Computed values

Formula, Symmetry, System, Method, Remark, Result
amorphous InGaZnO4 surface with 6.9 OH groups per nm², -, "band of the bend of CH bonded to two C and O (mixed with the umbrella of CH3 bonded to C; 2 modes per cell) at the reacting site after the step O-AlMe(OiPr)* + H2O → O-Al(OH)(OiPr)* + CH4 (earlier: AlMe2(OiPr) monomer binds at O-H and loses Me as CH4), 1.2 nm² cell", PBEsol, "not checked against measurements; one small patch, and a learned potential made the glass; the product may have lower forms", out-of-plane IR intensity per cell 0.5 km/mol
reaction 2 Ni(iPr-amd)2(g) + SiHCl3(g) + 7 H2(g) → Ni2Si(s) + 4 CH3CH(CH3)NCHCH3(g) + 6 C2H4(g) + 3 HCl(g) + 4 NH3(g), -, "iPr-amd: N,N'-diisopropylacetamidinate", ωB97M-V with measured sublimation enthalpies and rev-vdW-DF2's formation energy of the solid, this method missed its lab check, enthalpy of reaction at 298 K 2.33 eV
IrF* → Ir* + F* on Ir(100), -, -, rev-vdW-DF2, -, "r(Ir···F) of the scissile bond in the transition structure 2.73 Å; imaginary frequency of the transition state (magnitude, rigid slab) 108 cm^-1; Bader charge on the adsorbate in the transition state (net) -0.57 e; ZPE(TS) − ZPE(reactant state) -0.02 eV"
"indium zinc oxide (amorphous, 5 In per 1 Zn)", -, "O atom (neighbours In at 2.16 Å (which has 6 O), In at 2.16 Å (6 O), In at 2.18 Å (6 O)), defect-free, quenched sample 5, 1 eV broadening, energy scale calibrated to ZnO's measured peak", r2SCAN with a full core hole, such values missed their lab check; a learned potential made the glass, O K-edge absorption onset at a cross section of 0.25 Mb 530.80 eV; center of gravity of the O K-edge absorption from 528 to 548 eV 537.96 eV; oxygen K-edge absorption peak energy (1st of 2 peaks) 532.6 eV; O K-edge XAS peak position (peak 2 of 2) 537.3 eV
rutile TiO2, #136, "point defect Ni_Ti, net spin 1 μB at charge -1 and 2 μB at charge -2", HISS, "depends on the cell's size; such barriers missed their lab check, and real ones can be far lower", "E_b,n (classical, CC diagram, q = -1 before capture) 0.51 eV; electron capture barrier from Marcus theory (initial charge state -1) 0.62 eV"
Cl adatom on bare TaC(100), -, -, rev-vdW-DF2, not checked against measurements, energy of adsorption from the free atom (negative for stable adsorption) -3.877 eV
splitting of adsorbed CH2CH into adsorbed CH2C and one hydrogen adatom on the silicon-terminated (210) face of HfSi (axis lengths b < c < a), -, -, optB88-vdW//rev-vdW-DF2, not checked against measurements, Δ_rE for separately adsorbed species 0.21 eV
OH-terminated α-cristobalite SiO2(101) with 4.9 single Si-OH groups per nm², -, "band of the wag of CH2 bonded to two C (mixed with the C-C stretch of CH2 bonded to two C; C-C stretch of CH bonded to two C and Ir; the lower in wavenumber of 2 such; one mode per cell) at the reacting site after the step O-H* + Ir(MeCp)(chd) → O-Ir(chd)* + MeCpH (chd = 1,3-cyclohexadiene), 1.6 nm² cell", r2SCAN+rVV10, not checked against measurements; the product may have lower forms, out-of-plane IR intensity per cell 0.7 km/mol
fluorinated m-HfO2(-111) slab with 18.3 F atoms per nm² of surface, -, "surface Hf atom (bonded to 4 F and 4 O; 2.3 Å below the adsorbate-free surface's top heavy atom) beside intact adsorbed BF3, coverage 0.76 per nm²", r2SCAN+rVV10, "the surface is metastable, as it has a lower form; a bond of the surface opens", distance from Hf to its nearest bonded F neighbour 2.06 Å; maximum Hf–F bond length 2.19 Å; distance from Hf to its nearest bonded O neighbour 2.08 Å; maximum Hf–O bond length 2.28 Å
"threefold-coordinated Ge atom with one dangling bond and three Ge neighbours, near the interface between GeO2 and Ge(001)", -, "1.5 Å into the Ge from interface 2, total charge 0, reaction: Ge-H → H in one of that atom's back bonds", HSE06, one path at one site in one model; not checked against measurements, E_a (forward) 1.48 eV; activation energy of the reverse reaction 0.33 eV; E_FS − E_IS 1.15 eV
isolated slab with 8 metal-atom layers built from bulk P21/c ZrO2 in the (011) orientation, -, with 1 × (3 O replaced by 2 N) on each face per 38 Å² cell, HSE06 on r2SCAN+rVV10 geometries, not checked against measurements, "ionization energy shift with respect to the bare film (referenced to the bulk band edge, average of both faces) -1.06 eV"
diamond cubic Si, Fd-3m, "Ge on Si's site next to N on Si's site, net spin 0 μB at charge +1 and 1 μB at charge 0", DD-r2SCAN, -, E(+1/0) - E_VBM 0.21 eV; donor ionization energy (+1/0) 0.94 eV
"tetragonal-phase (P4mm) PbTiO3 (001) capacitor with a SrO-ended SrRuO3(001) lower electrode and a SrO-ended SrMoO3(001) upper electrode, shorted", -, "17 cation planes thick, ending in TiO2, cubic perovskite SrRuO3 and cubic perovskite SrMoO3 strained to fit the film, abrupt single-domain model, polarized away from the top interface, reached by spontaneous reversal from the opposite polarity, planes counted from the interface that the polarization points away from", r2SCAN+rVV10, not checked against measurements, Bader charge averaged over the cations in cation plane 7 2.30 e; Bader charge averaged over the cations in cation plane 8 1.43 e; Bader charge averaged over the cations in cation plane 9 2.30 e; Bader charge averaged over the cations in cation plane 10 1.43 e; Bader charge averaged over the cations in cation plane 11 2.31 e; Bader charge averaged over the cations in cation plane 12 1.43 e
bare (0001) surface of α-Al2O3, -, "gain peak (mostly the symmetric C-H stretch of CH3 bonded to N) in the infrared difference spectrum (after less before, reacting groups only, field normal to the surface, 20 cm-1 line width) of the step SiMe2(NMe2)2 → SiMe2(NMe2)* + NMe2*, 1.4 nm² cell", r2SCAN+rVV10, "such values missed their lab check in r2SCAN+rVV10; other bonds also changed, which the equation doesn't show; the product may have lower forms", ω_harm 3006 cm^-1
a single Cu adatom on two layers of pseudomorphic Ni on Ru(0001), -, -, transition-state theory on PBEsol, "not checked against measurements; the search for paths was incomplete; the adatom is metastable, as it's lower once it enters or rearranges the surface; a saddle lies slightly off the traced path; a lower route may have been missed; it's partly embedded in the top layer; the added element's arrangement is assumed", single-path hopping rate in the most favourable direction at 25 °C 9.5e+06 s⁻¹; single-path hopping rate in the most favourable direction at 100 °C 1.3e+08 s⁻¹; single-path hopping rate in the most favourable direction at 250 °C 2.7e+09 s⁻¹; single-path hopping rate in the most favourable direction at 400 °C 1.4e+10 s⁻¹
"indium zinc oxide (amorphous, 1 In per 1 Zn)", -, "O atom (neighbours Zn at 1.99 Å (which has 4 O), Zn at 2.05 Å (4 O), Zn at 2.06 Å (4 O), In at 2.26 Å (5 O)), defect-free, quenched sample 6, 1 eV broadening, energy scale calibrated to ZnO's measured peak", r2SCAN with a full core hole, not checked against measurements; a learned potential made the glass, O K-edge XAS peak cross-section (1st of 3 peaks) 1.14 Mb; cross section at the 2nd of 3 maxima in the O K-edge NEXAFS 0.76 Mb; absolute height of the 3rd of 3 oxygen K-edge absorption peaks 0.59 Mb